{"compound": "Au₃Sr₇", "space_group": "P6₃mc", "method": "r2SCAN", "absorption of a small sphere in water (400 to 700 nm) [μm²/μm³]": 61, "absorption of a small sphere in water (700 to 1350 nm) [μm²/μm³]": 6.3}
{"compound": "Pd₉Zr₂Mg", "space_group": "P4/mmm", "method": "r2SCAN", "absorption of a small sphere in water (400 to 700 nm) [μm²/μm³]": 9.7, "absorption of a small sphere in water (700 to 1350 nm) [μm²/μm³]": 2.8}